Calculated properties

[r2SCAN+D3(BJ)] antiperovskite La3CSn (remark: doubtful: it includes the strain energy of another functional's geometry): E_f = -0.66 eV atom⁻¹